Computed values

MnPaGe2O8 in No. 119 by r²SCAN+U -> net magnetic moment 0.3 μB per atom
Ca2CuO2I2 in I4/mmm by r²SCAN+rVV10 -> net magnetic moment 0.0 μB per atom
Sr4TiOsO8 in No. 65 by r2SCAN -> net magnetic moment 0.1 μB per atom
Na2AgPuI6 in No. 146 by r²SCAN+U -> net magnetic moment 0.5 μB per atom
NiPd6Sn in No. 123 by r2SCAN -> net magnetic moment 0.0 μB per atom
Na2Bi2US6 in No. 12 by r²SCAN+rVV10 -> net magnetic moment 0.0 μB per atom
TlVI4 in No. 2 by r²SCAN+U+rVV10 -> net magnetic moment 0.3 μB per atom
RbMnSbTe3 in P21/m by r²SCAN+rVV10 -> net magnetic moment 0.0 μB per atom